- Hg4Te3S (P-4m2), holes: r2SCAN + spin-orbit coupling (remark: The undoped crystal's own electrons and holes change the coefficient by 10 μV/K or more up to 10¹⁹ per cm³ at 300 K, up to 10²⁰ at 600 K and up to 10²⁰ at 900 K, and the second set's often at heavier doping and lower temperature too. Those values, of which some even have their sign reversed, hang on the gap, and on giving electrons and holes the same relaxation time. r2SCAN usually makes a gap too narrow. HSE06 gives these bands a gap of 0.02 eV) highest power factor over relaxation time (300 K) 4.0 ×10¹⁰ W/(m K² s), highest power factor over relaxation time (600 K) 10 ×10¹⁰ W/(m K² s), highest power factor over relaxation time (900 K) 22 ×10¹⁰ W/(m K² s)